Simulation summary

Q: What does DFT (r2SCAN) give for polar orthorhombic (Pca21) Hf0.5Zr0.5O2 with Ce on 9.38% of the cation sites (stress-free, one quasi-random Zr15Hf14Ce3O64 cell, uniform polarization reversal with the polar and spacer layers swapping roles) (remark: not checked against measurements; another path to the same state is lower)?
A: The barrier height for polarization switching is 58.7 meV per formula unit.

Q: What does binary-encounter-Bethe (BEB) theory on Hartree-Fock orbitals with an ωB97M-V threshold give for gaseous BiF3 (name: bismuth trifluoride) (remark: not checked against measurements)?
A: The total electron-impact ionization cross section Q_ion(15 eV) is 0.136 Å², the total electron-impact ionization cross section Q_ion(20 eV) is 0.911 Å², the total electron-impact ionization cross section Q_ion(30 eV) is 2.88 Å², the total electron-impact ionization cross section Q_ion(50 eV) is 4.97 Å², the total electron-impact ionization cross section Q_ion(70 eV) is 5.83 Å² and the total electron-impact ionization cross section Q_ion(100 eV) is 6.18 Å².

Task: estimate the RPBE//r2SCAN+rVV10 result for Br/Au(100) with 0.7 Br atoms nm⁻² adsorbed on the originally clean surface (1.34 nm² cell) (remark: r2SCAN+rVV10 missed its lab check on level shifts).
Answer: work function Φ 5.02 eV and Δφ vs. the unmodified surface 0.17 eV

Task: estimate the binary-encounter-Bethe (BEB) theory on Hartree-Fock orbitals with an ωB97M-V threshold result for gaseous BMe3(OH2) (name: aquatrimethylboron) (remark: not checked against measurements).
Answer: total electron-impact ionization cross section Q_ion(100 eV) 13.3 Å², total electron-impact ionization cross section Q_ion(200 eV) 10.6 Å², total electron-impact ionization cross section Q_ion(500 eV) 6.19 Å² and total electron-impact ionization cross section Q_ion(1000 eV) 3.75 Å²

Q: What does PBEsol ΔSCF on r2SCAN+rVV10 geometries give for an F atom (in HF, which has no bond to the surface; bonded to H) of reacted XeF2 (split into Xe (with no bond to the surface), F (on Ru) and HF (with H from the slab, with no bond to the surface)) on Ru(0001), with a full layer of H in fcc hollows (coverage 0.99 per nm²) (remark: its lab check passed, but had no case like this; other products may be lower)?
A: The Fermi-referenced F 1s XPS binding energy calibrated to a single measured peak is 685.61 eV.

Task: estimate the r2SCAN+rVV10//rev-vdW-DF2 result for CH3CH(CH3)NCHCHNC(CH2)CH3* dissociation to CH3CH(CH3)NCHCHNC(CH)CH3* + H* on the CoAl(110) surface exposing both Al and Co (remark: not checked against measurements; the slab's lower magnetic state isn't used).
Answer: reaction energy relative to isolated adsorbed species, without coadsorbate interactions -0.28 eV

Task: estimate the rev-vdW-DF2 result for the reaction CH2CH(C)O* → CHCH(C)O* + H* on Mo(111) (remark: this method missed its lab check).
Answer: activation barrier relative to the adsorbed reactant 0.63 eV

Task: estimate the DFT (r2SCAN) result for the Mn_Al–F_Al pair (with F off-center) in Al [Fm-3m] (108-site supercell, 3.41 Å apart, on lattice sites 3.99 Å apart, sharing 2 host neighbours, F beside 3 Al).
Answer: relaxation volume change ΔV_rel on pairing 0.4 Å^3, maximum displacement d_max of the host atoms 0.18 Å, Bader charge on Mn -0.37 e, nearest Mn–Al separation 2.76 Å, displacement of Mn from the ideal lattice site 0.02 Å and Bader charge on F -1.05 e

Task: estimate the RPBE-D3//r2SCAN+rVV10 result for atomic N adsorbed on bare bixbyite Y2O3(111) (coverage 0.52 per nm²) (remark: not checked against measurements).
Answer: adsorption energy, negative when adsorption is favourable -1.99 eV and adsorption energy relative to ½ N2 3.06 eV

Task: estimate the ωB97M-V//PBE0-D3(BJ) result for the gas-phase reaction Ru(PF3)5 → Ru(PF3)4 + PF3 (remark: this method missed its lab check).
Answer: BDE at 298 K 179.2 kJ mol⁻¹, Gibbs energy change on reaction at 298 K and 1 bar 122 kJ mol⁻¹, Gibbs energy change on reaction at 500 K and 1 bar 81 kJ mol⁻¹ and Gibbs energy change on reaction at 700 K and 1 bar 41 kJ mol⁻¹

Task: estimate the HSE06 ΔSCF on r2SCAN geometries result for an In atom (neighbours O at 2.10, 2.10, 2.12, 2.15, 2.27 and 2.56 Å; nearest metal Ga at 3.29 Å) in amorphous In-Ga oxide (In:Ga = 2:1) (defect-free, quenched sample 2) (remark: not checked against measurements; a learned potential made the glass).
Answer: In 3d core-level binding energy shift relative to the In average in the defect-free film -0.10 eV

Task: estimate the r2SCAN + Kubo-Greenwood on PBEsol geometries result for a random distribution of interstitial hydrogen in Ir [Fm-3m] (2.9 per 100 lattice sites, atoms at rest, averaged over directions) (remark: not checked against measurements; the extrapolation to zero broadening is over 20% unsure; spin-orbit coupling, which is left out, would probably raise it).
Answer: ρ_res 0.68 uOhm cm and residual resistivity per unit defect concentration 0.24 μΩ cm per % of sites

Task: estimate the ωB97M-V//ωB97X-D3(BJ) result for the gas-phase dissociative ionization e⁻ + HfI(NMe2) → Hf(NMe2)⁺ + I + 2 e⁻ (remark: not checked against measurements).
Answer: thermochemical reaction threshold ΔE(0 K) 9.47 eV

Task: estimate the r2SCAN on HSE06 geometries result for antisite Al on the N sublattice (Al_N) in aluminum nitride AlN (charge -1, spin 1/2, about Cs symmetry, nucleus: Al with 4 Al at 2.25 to 2.27 Å, part of the defect and with the most spin) (remark: the isotropic part lacks core polarization).
Answer: isotropic ²⁷Al HFCC 19.9 MHz and axial hyperfine coupling constant b of ²⁷Al with A∥ = a + 2b 60.8 MHz

Task: estimate the r2SCAN+rVV10 result for one Au adatom on free-standing 1L 1H-MoS2 with one substitutional Nb (Nb_Mo) (where it lands, in a periodic sheet of 81 atoms).
Answer: highest occupied level relative to vacuum on the atom side -5.76 eV and lowest unoccupied molecular orbital (LUMO) energy with respect to the vacuum on the atom's side of the sheet -4.89 eV

Task: estimate the DD-RSH-CAM result for interstitial H in 2H-MoS2 [P63/mmc] (remark: not checked against measurements).
Answer: upper limit of the stable charge-state range 1 e and lower end of the stable charge-state range -1 e

Task: estimate the DD-r2SCAN result for Pd on Hf's site in monoclinic HfO2 [P21/c] (net spin 0 μB at charge 0 and 1 μB at charge -1) (remark: the host also self-traps holes; such values missed their lab check).
Answer: PL band width W(0 K) for hole capture by the -1 state 0.56 eV

Task: estimate the DFT (r2SCAN) result for an In atom (bonded to 5 O; 3.82 Å from the defect) at an O vacancy (charge +2; the missing O was bonded to 1 In and 2 Zn; nearest metals Zn at 2.2 Å, In at 2.6 Å, Zn at 2.9 Å, Zn at 3.2 Å and In at 3.2 Å) in amorphous In-Ga-Zn oxide (In:Ga:Zn = 3:1:2) (remark: not checked against measurements; a learned potential made the glass; without the cell's charged background, about 0.2 eV higher per unit of positive charge; with the core hole its sign may differ).
Answer: In 1s binding energy shift in the initial-state approximation, relative to the In mean in the pristine film 0.40 eV and ΔEB(In 1s, initial state) with respect to the same site in the defect-free cell 0.12 eV

Q: What does HSE06+rVV10 on r2SCAN+rVV10 geometries give for single Y atom on freestanding pristine monolayer 1H-WS2 (remark: not checked against measurements; assumes that the spin changes freely)?
A: The out-of-plane migration barrier through the layer from the landing site is 4.90 eV.

Q: What does RPBE//rev-vdW-DF2 give for dissociation of adsorbed O2 into 2 adsorbed O atoms on Rh(111) (remark: not checked against measurements)?
A: The reaction energy relative to isolated adsorbed species, without coadsorbate interactions is -2.58 eV.

Task: estimate the r2SCAN-D4//ωB97X-D3(BJ) result for the gas-phase dissociative electron attachment e⁻ + W(OMe) → W + OCH3⁻ (remark: not checked against measurements; includes a large, rough spin-orbit shift; a ground state's spin is unsure).
Answer: thermochemical reaction threshold ΔE(0 K) 2.10 eV

Task: estimate the ωB97M-V result for the gas-phase reaction TeI2 + NH3 → TeI(NH2) + HI.
Answer: absolute wavenumber of the transition state's imaginary normal mode 455 cm⁻¹, interatomic distance between nitrogen and hydrogen in the transition state, for the bond that breaks 1.545 Å, interatomic distance between tellurium and iodine in the transition state, for the bond that breaks 3.652 Å, I-H distance of the forming bond at the TS 1.746 Å and Te-N distance of the forming bond at the TS 2.046 Å

Task: estimate the r2SCAN+rVV10 + spin-orbit coupling result for N_Se point defect in suspended monolayer 1T-SnSe2 (remark: such values missed their lab check).
Answer: (+2/+1) level relative to the valence band maximum -0.68 eV, (+2/+1) level's depth below the conduction band minimum 1.75 eV, CTL (+2/+1) w.r.t. vacuum -6.97 eV, (+1/0) level relative to the valence band maximum 0.34 eV, (+1/0) level's depth below the conduction band minimum 0.74 eV and CTL (+1/0) w.r.t. vacuum -5.95 eV

Task: estimate the DFT (r2SCAN) result for Al substituting for Sc at the coincidence interface of Al3Sc(111) with Si-terminated 3C-SiC(111) (one antisite atom per 1.16 nm², matched at 4:13 surface cells, rotated by 13.9°, SiC strained by 4.1% and 4.1%) (remark: this method missed its lab check; an idealized interface, with no sites tried inside the SiC; the conductor would break within itself first; includes a transfer of charge that parted faces wouldn't have).
Answer: Rice–Wang ΔW per antisite atom segregated to the SiC fracture surface (negative if embrittling) -0.02 eV and change in work of separation normalised per unit area, antisite on the SiC fracture surface 0.00 J/m2